When $\mathrm{Sb_{P}}$ in Ni$_{8}$In$_{2}$P (space group P4/mmm, tetragonal) (site fraction 1/4) is calculated with HSE06, the DOS within ~0.4 eV of E$_{F}$ is 0.412 states/eV per atom. When $\mathrm{N_{C}}$ in TiCrC$_{2}$ (space group P6$_{3}$/mmc, hexagonal) (site fraction 1/16) is calculated with HSE06 (remark: doubtful: it includes the strain energy of another functional's geometry), the substitution energy is -1.09 eV.